Simulation summary

* monoclinic niobium(V) fluoride in C2/c: r2SCAN meta-GGA density 3.69 g/cm³, energy above competing phases -638 meV/atom, cohesive energy 5.14 eV/atom; vs experiment: NbF5 (monoclinic, C2/m): density = 3.54 g/cm³ (single crystal)
* orthorhombic potassium aurate(III) in Immm: r²SCAN+rVV10 density 6.16 g/cm³, energy above competing phases 35 meV/atom, cohesive energy 3.51 eV/atom; vs experiment: KAuO2 (Pmmm): density = 7.06 g/cm³ (X-ray powder diffraction)